Task: estimate the r²SCAN+U result for the neutral point defect V_O in NiFe2(PO4)2 [No. 14].
Answer: change of the net moment by a vacancy 0.00 μB